| compound | space group | case | method | remark | result |
|---|---|---|---|---|---|
| the reaction MoNI3* + H* → MoNI2* + HI* on Mo/N-terminated β-Mo2N(001) | - | - | rev-vdW-DF2 | this method missed its lab check; the program warned about an electronic state; the barrier may be far too high, as the path may not begin at the reactant's lowest pose; no saddle, and the path may rise further | energy barrier of the proposed pathway from the isolated adsorbed reactants 3.03 eV |
| gas-phase dissociative electron attachment e⁻ + SiHEt3 → SiEt3 + H⁻ | - | - | B2GP-PLYP-D3(BJ)//ωB97X-D3(BJ) | not checked against measurements | thermochemical threshold E_th(0 K) 3.40 eV |
| one He atom on free-standing monolayer 1H-MoS2 with two neighbouring S vacancies in the upper face | - | - | rev-vdW-DF2 on r2SCAN+rVV10 geometries | r2SCAN+rVV10 missed its lab check on the few such cases measured | adsorption energy (in its physisorption well on the upper side, negative if bound) -0.021 eV |
| wurtzite AlN with Lu on 16.7% of the cation sites | - | (0001) film at -1% biaxial strain, one quasi-random Al40Lu8N48 cell, uniform polarization reversal through the layered hexagonal structure | DFT (r2SCAN) | not checked against measurements | ferroelectric switching barrier 459.3 meV per formula unit; energy difference between the reversed and initial states at fixed dopant positions 3.5 meV per formula unit; half the switched polarization along c 127.0 μC/cm² |
| hexagonal Cd1 S1 | P6_3mc | (0001) intrinsic stacking fault with ...ABABCACA... stacking, periodic images 47 Å apart | DFT (r2SCAN) | not checked against measurements | calculated decrease in band gap 0.023 eV; ΔE_VBM (E_VBM minus that of the perfect crystal) 0.006 eV; ΔE_c relative to the perfect crystal (positive = higher in energy) -0.017 eV |
| near-interface H interstitial at coherently strained Al0.25Ga0.75N on GaN(0001) | - | 2.5 Å into the Al0.25Ga0.75N from interface 1, the Ga face, (0001), of GaN against Al0.25Ga0.75N, bonded to 1 N at charge +1, bonded to 3 Ga at charge -1 | hybrid DFT (HSE06) | one site in one model | net magnetic moment (spin only) in charge state -1 0.00 μB; H–Ga bond length, the shortest bond of the H atom, in charge state -1 1.827 Å; IAO charge on the hydrogen atom (q = -1) -0.25 e |
| sapphire (Al2O3) | - | substitutional Ga impurity at the Al site, lowest-energy structure taken separately for each charge | HSEsol | not checked against measurements | algebraically smallest eigenvalue of P_ij, the elastic dipole tensor, in the 0 charge state (positive if the crystal expands) 3.9 eV; second-largest principal component of the elastic dipole tensor for charge state 0 (positive if the defect expands the lattice) 4.8 eV; elastic dipole tensor, max. principal value (q = 0, > 0 for expansion) 4.8 eV |
| hexagonal GaN | - | Rh in an interstitial position, spin magnetic moments of 0 and 1 μB in charge states +3 and +2, respectively | DFT (r2SCAN) | - | ΔQ (+3/+2) 2.18 amu^½ Å; largest shift in atomic position between the relaxed +3 and +2 charge states 0.17 Å |
| bare amorphous InGaZnO4 | - | Si atom (bonded to H and 3 N, and to O of the surface) of intact adsorbed SiH(NMe2)3, coverage 0.86 per nm² | PBEsol ΔSCF on r2SCAN+rVV10 geometries | not checked against measurements; one small patch, and a learned potential made the glass; at best metastable, as a reacted form is lower; a bond of the surface opens | core-level Si 2p3/2 binding-energy shift (relative to Si bonded to H and 3 N in gaseous SiH(NMe2)3) 0.73 eV |
| α-cristobalite SiO2(101) with 4.9 single silanols per nm² | - | In atom (in C6H19HfInN3O2; bonded to 2 O and N, and to 2 O of the surface) of the adsorbed product of the step In-O-H* + Hf(NMe2)4 → In-O-Hf(NMe2)3* + HNMe2 (earlier: InMe3 binds at O-H and loses Me as CH4, then H2O replaces the grafted group's Me with OH, releasing CH4 (twice)), coverage 0.61 per nm² | HSE06 ΔSCF on r2SCAN+rVV10 geometries | not checked against measurements; the product may have lower forms | ΔBE(In 3d5/2) vs. In bonded to 3 C in InMe3(g) 0.49 eV |
| EI fragmentation ReO2(NH2) + e⁻ → [NH2]⁺ + ReO2 + 2e⁻ (gas phase) | - | - | r2SCAN-D4//ωB97X-D3(BJ) | not checked against measurements | thermochemical threshold E_th(0 K) 15.66 eV |
| an adlayer of C6H6 on Si-terminated C49-TiSi2(021) (axes a < c < b) | - | 1.9 nm² cell | r2SCAN+rVV10//rev-vdW-DF2 | not checked against measurements; the surface itself rearranges; at best metastable in rev-vdW-DF2; a forced packing, past saturation | mean adsorption energy (per adsorbate, negative for favorable adsorption) at a surface density of 3.2 nm⁻² -0.28 eV |
| neutral Hf atom interacting with a second neutral Hf atom in vacuum | - | lowest-energy state found, with respect to the isolated atoms | scalar-relativistic Hartree-Fock | not checked against measurements; lacks spin-orbit coupling, which matters here | interatomic potential at 1.1 Å 160.8 eV; interatomic potential at 1.2 Å 102.1 eV; interatomic potential at 1.3 Å 66.09 eV; interatomic potential at 1.4 Å 42.82 eV; interatomic potential at 1.5 Å 27.70 eV; interatomic potential at 1.6 Å 18.02 eV |
| hexagonal La2O3 | P-3m1 | H in an interstitial position, net magnetization 1 μB (q = 0), 0 μB (q = -1), metastable geometry for q = 0 | HISS | one charge is never the lowest (negative U); this method missed its lab check | (−/0) charge transition level above the VBM 2.22 eV; (−/0) charge transition level below the CBM 3.67 eV |
| a-In–Ga–Zn–O with cation ratio In:Ga:Zn = 1:3:6 | - | O atom (bonded to 1 Ga and 2 Zn; 2.88 Å from the defect) at an O vacancy holding one H (charge +1; as H on metal; the missing O was bonded to 1 In and 2 Zn; nearest metals Zn at 1.9 Å, In at 2.1 Å, Zn at 2.4 Å, Zn at 3.0 Å and Zn at 3.0 Å) | DFT (r2SCAN) | such values missed their lab check; a learned potential made the glass; the sign means little, as η is near 1 | ¹⁷O quadrupolar coupling constant C_Q 1.98 MHz; electric-field-gradient (EFG) asymmetry η 0.93 |
| HF2⁻-induced B–O cleavage of the anionic cluster [B(OH)3-OSiH3]⁻ (a borosilicate glass model) in water | - | dissociative mechanism, 3 additional explicit waters, etchant concentration 1 mol/L | LC-ωPBE-D3(BJ)/SMD//B3LYP-D4 | this method missed its lab check; the change with temperature is unreliable; continuum solvation is poor at so high a charge | log10 k (Eyring, per bond, k in s⁻¹, 80 °C, 1 M etchant) 4.3 |